Crystal & Symmetry & Case & Method & Remark & Result \\
\hline
wurtzite GaN & P63mc & As on N's site next to F on N's site, charge +1, spin 1/2, about C1 symmetry, nucleus: Ga with 4 N at 1.93 to 1.95 Å, 5.1 Å from the atom with the most spin & r2SCAN on HSE06 geometries & this charge is never the stable one; the isotropic part lacks core polarization; in a test radical the isotropic part was over 25% off the all-electron value & Fermi contact term for ⁶⁹Ga 50.6 MHz; b(⁶⁹Ga) (axial hf term, A∥ = a + 2b) 3.32 MHz \\
bilayer of GaSe-type Ga2SeTe (Se-Ga-Ga-Te from the bottom) midway between AbbA BaaB and AbbA CbbC stacking & - & sites lettered from the bottom, anions in capitals & HSE06-D3(BJ) on r2SCAN+rVV10 geometries & not checked against measurements; sensitive to the layer spacing, which this method didn't relax & relative stacking energy (reference: AbbA BaaB) 21.97 meV per unit cell \\
α-cristobalite SiO2(101) with 4.9 single silanols per nm² & - & band of the symmetric Si-C stretch of CH3 bonded to Si (mixed with the symmetric Si-O stretch of O bonded to two Si; one mode per cell) at the reacting site before the step O-SiMe3* + WF6 → O-WF5* + SiMe3F (earlier: SiMe3(NMe2) binds at O-H and loses NMe2 as HNMe2), 1.6 nm² cell & r2SCAN+rVV10 & - & average length of the stretching bonds 1.860 Å; Cartesian force constant of the bonded pair projected onto the bond axis 15.3 eV/Å² \\
amorphous oxide of In and Ga in the atomic ratio 3:1 & - & O atom (bonded to 1 In and 2 Ga; 3.89 Å from the defect) at an O vacancy with one H 3.7 Å away (charge -1; as H on metal; the missing O was bonded to 2 In and 1 Ga; the metals nearest to the vacant site are In at 2.0 Å, In at 2.0 Å, In at 3.4 Å, In at 3.4 Å and In at 3.5 Å) & r2SCAN meta-GGA & not checked against measurements; a learned potential made the glass; metals trap two of the electrons, and in HSE06 such forms are almost never as stable as charge +1; without the cell's charged background, about 0.2 eV higher per unit of positive charge; with the core hole its sign may differ & initial-state O 1s core-level binding energy shift relative to the O average in the defect-free film -0.53 eV; initial-state O 1s core-level binding energy shift relative to the same atom in the defect-free structure -0.25 eV \\
tetragonal Ru$_{2}$Al$_{3}$ & I4/mmm, No. 139 & tantalum substituting for aluminum, the lowest of the inequivalent sites & r2SCAN meta-GGA & - & q$_{Bader}$(Ta) 1.38 e; atomic magnetic moment of tantalum 0 Bohr magnetons; Ω$_{rel}$ 5.0 Å^3; shortest tantalum-ruthenium distance 2.67 Å; shortest tantalum-aluminum distance 2.84 Å \\
diamond cubic Si & Fd-3m & Sb on Si's site next to interstitial Si, net spin 0 μB at charge +1 and 1 μB at charge 0, in a metastable form at charge +1 and 0 & HISS + one-dimensional multiphonon theory with HSE06 coupling & from an extrapolated curve; other routes probably dominate; such values missed their lab check badly, and real capture can be far faster & direct MPE electron capture cross section at 300 K (initial charge +1) 6e-15 cm² \\
hydroxylated α-Al$_{2}$O$_{3}$(0001) (15.3 bridging OH/nm²) & - & ordered monolayer of the silanetriol C6H7F9O3Si (O-H* + R-Si(OH)3 → O-Si(OH)2R* + H2O, R = 1H,1H,2H,2H-perfluorohexyl), 2.56 molecules per nm², 1 per cell & optB88-vdW on rev-vdW-DF2 geometries & this kind of calculation missed its lab check; such changes were mostly too negative; the silanes aren't cross-linked & change in work function after coating, taken as the vacuum-level step with band bending neglected 0.86 eV \\
t-HfO$_{2}$ (100) slab in vacuum (P42/nmc, 8 cation layers) & - & indexed on a 3.6 × 3.6 × 5.2 Å cell, 2×1 cell, bare & r2SCAN+rVV10 & not checked against measurements; it may have no barrier to the lower form; only metastable & mean bond length of O bound to 1 cation (at the face with the higher vacuum level) 1.77 Å; mean Bader charge of O bound to 1 cation (at the face with the higher vacuum level) -1.07 e; ⟨d$_{M}$–O⟩ for μ_2-O at the higher-E$_{vac}$ surface 2.01 Å; average Bader charge of O bonded to 2 cations at the surface with the higher vacuum level -1.30 e; ⟨d$_{M}$–O⟩ for μ_3-O at the higher-E$_{vac}$ surface 2.13 Å; average Bader charge of O bonded to 3 cations at the surface with the higher vacuum level -1.30 e \\
first transition state in the wet etching of SiO$_{2}$ by F⁻(aq), modeled as Si-O bond breaking in the Si(OSiH$_{3}$)$_{3}$-OH cluster & - & 3 further explicit waters, etchant at 1 mol/L, associative path; at this point: Si-F forms & ωB97M-V/SMD//B3LYP-D4 & - & Wiberg bond order of the Si–F bond being formed 0.16 \\
thermal ALD of Mo5Si3 on Si-terminated Mo5Si3(110) from MoOCl4, then SiH4 & - & doses: 10 Pa for 2 s then 100 Pa for 10 s, with 5 s purges & a mean-field microkinetic model on RPBE//rev-vdW-DF2 (worse than guessing on published processes) & this model missed its lab check; saturation is unsure, as dense layers rebuild the surface; etching; that may be false, as this functional puts deposition too far uphill; the amount may depend on the film's assumed reach; etching may be this functional's error & net Mo GPC at 300 °C -2.2 atoms/nm²; net Si GPC at 300 °C -1.3 atoms/nm²; net Mo GPC at 400 °C -9.4 atoms/nm²; net Si GPC at 400 °C -5.6 atoms/nm² \\
β-gallium sesquioxide & - & complex of zinc substituting for gallium and zirconium substituting for gallium, in its lowest form at each charge & HSE06 hybrid DFT & the supercell may bias an open shell's anisotropy; its two charges lie on unlike sites or axes; not checked against measurements & thermodynamic transition level ε(+1/0) relative to the valence band maximum at a hydrostatic volumetric strain of -1.5% 0.615 eV; thermodynamic transition level ε(+1/0) relative to the valence band maximum at a hydrostatic volumetric strain of +1.5% 0.616 eV; defect level E(+1/0) − E$_{v}$, (001) biaxial strain of -2% 0.510 eV; defect level E(+1/0) − E$_{v}$, (001) biaxial strain of +2% 0.645 eV; Fermi level above E$_{V}$ at which the stable charge state changes between +1 and 0, at -1% strain under uniaxial stress along [100] 0.582 eV; Fermi level above E$_{V}$ at which the stable charge state changes between +1 and 0, at +1% strain under uniaxial stress along [100] 0.647 eV \\
a-HfO$_{2}$/a-In$_{3}$GaZn$_{2}$O$_{8}$ stack & - & In atom (bonded to 4 O at 2.06 to 2.35 Å and 1 In at 2.82 Å; 2.0 Å from the defect's centre; 3.8 Å into the amorphous In3GaZn2O8 from the interface) at an O vacancy (charge 0; 4.0 Å into the amorphous In3GaZn2O8 from the interface) in a stack & r2SCAN ΔSCF on HSE06 geometries & atoms' shifts narrowly missed their lab check; one small model of the interface; includes a wider rearrangement of the stack; atoms move off their sites; the defect has rebonded away from its first site & defect-induced shift in the In 3d binding energy of the same atom -0.46 eV \\
amorphous Ga-Zn oxide (Ga:Zn = 5:1) & - & O atom (bonded to 3 Ga; 2.58 Å from the defect) at an O vacancy (charge +2; the missing O was bonded to 3 Ga; nearest metals Ga at 1.9 Å, Ga at 2.2 Å, Ga at 2.3 Å, Ga at 3.0 Å and Ga at 3.5 Å) & HSE06 on r2SCAN geometries & such values missed their lab check; a learned potential made the glass & C_Q (e²qQ/h) of ¹⁷O 4.85 MHz \\
intermediate formed in water when HF$_{2}$⁻ cleaves the Si-O bond of Si(CH$_{3}$)(OH)$_{2}$-OSiH$_{3}$ (cluster model of a low-k organosilicate) & - & 4 further explicit waters, etchant at 1 mol/L, associative path; at this point: adduct & ωB97M-V/SMD//B3LYP-D4 & - & WBI of the Si–O bond to the leaving group 0.55; partial charge on the central Si from IAO population analysis 1.79 e; net atomic charge of the leaving O from IAO population analysis -1.05 e; Wiberg bond index (WBI) for the new Si-F bond 0.40 \\
TiAlN2 & I41/amd & B trapped at a vacancy of Al, B next to 3 N, one Ti atom moved from its own site to a site of Al & PBEsol on rescaled r2SCAN geometries & not checked against measurements; the lone vacancy reconstructs, with one Ti atom moved from its own site to a site of Al & binding energy of interstitial boron to the vacancy excluding ZPE (positive for attraction) 4.16 eV; B–vacancy binding energy (relative to interstitial B, positive for attraction, with r2SCAN ZPE correction) 4.18 eV \\
amorphous 2:1:3 indium-gallium-zinc oxide & - & Zn atom (bonded to 4 O; 3.55 Å from the defect) at an O vacancy holding one H (charge +1; as H on metal; the missing O was bonded to 3 In; nearest metals In at 2.1 Å, In at 2.2 Å, In at 2.6 Å, Ga at 2.7 Å and Ga at 3.2 Å) & r2SCAN meta-GGA & such values missed their lab check; a learned potential made the glass & ⁶⁷Zn quadrupolar coupling constant C_Q 26.8 MHz; quadrupolar asymmetry 0.71 \\
zircon (ZrSiO$_{4}$) & - & complex of fluorine substituting for oxygen and hydrogen at an interstitial site, charge -1, spin 1/2, about C1 symmetry, nucleus: O with 1 Si at 1.61 Å and 2 Zr at 2.20 to 2.23 Å, 2.23 Å from the atom with the most spin & PBEsol on HSE06 geometries & - & ¹⁷O hyperfine coupling (A$_{xx}$ + A$_{yy}$ + A$_{zz}$)/3 3.76 MHz; anisotropic part b of the ¹⁷O hyperfine interaction (A∥ = a$_{iso}$ + 2b) -0.78 MHz; Voronoi spin population of the atom 0.025 electrons \\
Mn-decorated Σ13(510)/[001] STGB in bcc-Mo & - & substituting for Mo, 1.32 solute atoms per nm² & PBEsol + Landauer transport & the same calculation in r2SCAN missed its lab check on pure metals' clean boundaries; the functionals differ widely on the added resistance; what a magnetic solute adds depends strongly on the functional; the functionals differ on the solute's moment; may not be converged & Δγ$_{GB}$ (specific resistance change from the clean GB) 0.010 fΩ m²; area-specific resistance 0.570 fΩ m²; mean reflection coefficient for electrons 42.0 %; area-normalized Landauer conductance 0.7372 ×10¹⁵ S/m² \\
tetragonal hafnium(IV) silicate (HfSiO$_{4}$) & I4$_{1}$/amd, No. 141 & copper substituting for hafnium, net spin 2 μB at charge -1 and 1 μB at charge -2 & HISS & this method missed its lab check & E(-/2-) - E$_{VBM}$ 1.77 eV; E$_{CBM}$ - E(-/2-) 6.44 eV \\
amorphous In-Ga-Zn oxide (In:Ga:Zn = 3:1:2) & - & Ga atom (bonded to 4 O; 3.38 Å from the defect) at interstitial H (charge -1; as a hydroxyl; nearest metals Zn at 2.4 Å, Zn at 2.5 Å, Ga at 2.9 Å, Ga at 3.2 Å and In at 3.3 Å) & HSE06 on r2SCAN geometries & such values missed their lab check; a learned potential made the glass; it may ionize in a larger cell; metals trap two of the electrons, and in HSE06 such forms are almost never as stable as charge +1; includes a lasting rearrangement of the glass & C_Q(⁷¹Ga) 14.8 MHz \\
Mg_4 on NH-terminated TiN(111), NH filling every site of the next N layer & - & lowest form found, unreacted with the surface & RPBE & the same calculation in r2SCAN+rVV10 missed its lab check; an idealized termination & cluster binding energy per atom vs. separated adatoms on the surface (positive = bound) 0.00 eV; detachment energy of one atom to an isolated adatom -0.27 eV; formation energy per metal atom (reference: bulk metal) 0.45 eV; energy released per atom on forming the adsorbed cluster from free gas-phase atoms (positive if exothermic) 0.89 eV; E_2 + E_2 − E$_{N}$ (adsorbed clusters, N the total number of atoms) -0.29 eV \\
gaseous Rh(PH3) & - & name: (phosphine)rhodium & binary-encounter-Bethe (BEB) theory on G0W0 levels//ωB97X-D3(BJ) & not checked against measurements & peak electron-impact total ionization cross section (TICS) 13.9 Å²; electron energy at which the ionization cross section peaks 64 eV \\
amorphous oxide of In and Ga in the atomic ratio 1:2 & - & O atom (neighbours Ga at 1.77 Å (which has 4 O), In at 2.01 Å (5 O)), defect-free, quenched sample 4, 1 eV broadening, energy scale calibrated to ZnO's measured peak & r2SCAN with half a core hole & not checked against measurements; a learned potential made the glass & O K-edge absorption intensity at the top of peak 1 of 2 (as a cross section) 0.87 Mb; σ$_{peak}$ (O K-edge, 2nd of 2 peaks) 1.01 Mb \\
one Ir solute atom at a substitutional site 1.9 Å under the FM Co(0001) surface & - & - & RPBE on rescaled rev-vdW-DF2 geometries & the same calculation in rev-vdW-DF2 missed its lab check on pure metals & Ir_Co defect formation energy (μ_Ir from solid Ir, μ_Co from ferromagnetic bulk Co) 0.19 eV; E$_{seg}$ (vs. equivalent site 4.0 Å deep, negative when this site is preferred) 0.12 eV \\